Calculated properties

When Al$_{6}$Sc$_{2}$Y (No. 191) is calculated with DFT-r2SCAN, the absorption cross section per unit volume of a small sphere in water from 400 to 700 nm is 12 μm²/μm³ and the absorption cross section per unit volume of a small sphere in water from 700 to 1350 nm is 5.1 μm²/μm³.

We ran DFT-r2SCAN on Pt$_{2}$Ca$_{3}$As$_{4}$ (No. 12) and found that its absorption cross section per unit volume of a small sphere in water from 400 to 700 nm is 12 μm²/μm³ and its absorption cross section per unit volume of a small sphere in water from 700 to 1350 nm is 6.8 μm²/μm³.

We ran DFT-r2SCAN on PbIn$_{2}$La (No. 123) and found that its absorption cross section per unit volume of a small sphere in water from 400 to 700 nm is 16 μm²/μm³ and its absorption cross section per unit volume of a small sphere in water from 700 to 1350 nm is 3.5 μm²/μm³.

We ran DFT-r2SCAN on CrMo$_{2}$Ti (No. 216) and found that its absorption cross section per unit volume of a small sphere in water from 400 to 700 nm is 9.4 μm²/μm³ and its absorption cross section per unit volume of a small sphere in water from 700 to 1350 nm is 3.8 μm²/μm³.

When Zn$_{2}$Rh$_{3}$Sc (No. 164) is calculated with DFT-r2SCAN, the absorption cross section per unit volume of a small sphere in water from 400 to 700 nm is 16 μm²/μm³ and the absorption cross section per unit volume of a small sphere in water from 700 to 1350 nm is 7.0 μm²/μm³.

When Y2MgZr3N6 (C2/m) is calculated with DFT-r2SCAN, the absorption cross section per unit volume of a small sphere in water from 400 to 700 nm is 9.8 μm²/μm³ and the absorption cross section per unit volume of a small sphere in water from 700 to 1350 nm is 32 μm²/μm³.

When Rh$_{3}$NbHf$_{4}$ (No. 47) is calculated with DFT-r2SCAN, the absorption cross section per unit volume of a small sphere in water from 400 to 700 nm is 16 μm²/μm³ and the absorption cross section per unit volume of a small sphere in water from 700 to 1350 nm is 4.2 μm²/μm³.

We ran DFT-r2SCAN on FeCrLaP$_{2}$ (No. 119) and found that its absorption cross section per unit volume of a small sphere in water from 400 to 700 nm is 19 μm²/μm³ and its absorption cross section per unit volume of a small sphere in water from 700 to 1350 nm is 5.9 μm²/μm³.